According to RPBE+D3, CdLaLi2 (Fm-3m) (in the Li2LaIn lattice) has a density of states within about 0.2 eV of the Fermi level of 1.147 states/eV per atom and a mean Fermi velocity of 2.637 10⁵ m/s.
At the WC level, Mg3Au (P-6m2) shows a density of states within about 0.2 eV of the Fermi level of 0.326 states/eV per atom and a mean Fermi velocity of 8.999 10⁵ m/s.
According to DFT-PBEsol, MoVTe2 (P-3m1) (remark: doubtful) has a density of states within about 0.2 eV of the Fermi level of 0.601 states/eV per atom, a mean Fermi velocity of 2.790 10⁵ m/s, a spin polarisation near the Fermi level of 81.75 % and a largest spin moment on one atom of 1.487 μB.
At the GFN1-xTB (tight binding) level, TiWS3Se (P3m1) (remark: doubtful: it relaxed to a cell whose proportions differ from the given one's by over 8%) shows a density of states within about 0.2 eV of the Fermi level of 0.516 states/eV per atom.
According to DFT (LDA), AgW (Cmmm) has a density of states within about 0.2 eV of the Fermi level of 0.628 states/eV per atom and a mean Fermi velocity of 5.849 10⁵ m/s.
At the LAK level, MoWN2 (Pmm2) shows a density of states within about 0.2 eV of the Fermi level of 0.502 states/eV per atom and a mean Fermi velocity of 5.766 10⁵ m/s.
At the DFT (r2SCAN) level, CuAl (Pm-3m) (on the lattice of NiAl) shows a density of states within about 0.2 eV of the Fermi level of 0.252 states/eV per atom and a mean Fermi velocity of 9.067 10⁵ m/s.
At the PW91 level, B2 indium monobismuthide shows a density of states within about 0.2 eV of the Fermi level of 0.620 states/eV per atom and a mean Fermi velocity of 10.93 10⁵ m/s.